DFT results

formula & symmetry & functional & result \\
\hline
zinc succinate & C2/c & r2SCAN & static dielectric constant κ 3.9 \\
Ag3Mg2SbO6 & P3112 & r2SCAN & largest longitudinal component of the piezoelectric stress tensor in any direction 0.00 C/m²; longitudinal piezoelectric d constant maximised over direction 0.0 pC/N; maximum shear piezoelectric charge constant 0.0 pC/N; magnitude of d$_h$ 0.0 pC/N; highest longitudinal piezoelectric coefficient g 0.0 mV m/N; square of the maximum thickness-mode electromechanical coupling factor 0.0 % \\
Mg$_2$MnTa$_2$O$_8$ & C2/c & r2SCAN+U & d$_{NN}$(Ta–O) 1.82 angstrom; d$_{NN}$(Mg–O) 1.98 angstrom; d$_{NN}$(Mn–O) 2.13 angstrom \\
CsCl-type PrMg & - & r2SCAN & plasma energy ħω_p 3.5 eV; RMS Fermi speed 0.36 ×10⁶ m/s; density of states at the Fermi level for both spins 1.10 per eV per atom; electron–phonon coupling constant λ 0.55; λ$_{tr}$ 0.63; λ$_{tr}$-weighted median phonon energy 8.8 meV \\